Simulation summary

crystal & system & theory & remark & non-dissociative adsorption energy (negative if bound) [eV] \\
\hline
amorphous SiO2 with 4.1 OH/nm² & methanethiol adsorbed, 1.45 nm² supercell & HSE06-D3(BJ)//r²SCAN+rVV10 & not checked against measurements; one patch of a glass that a learned potential made; the slab has a lower form & -0.76 \\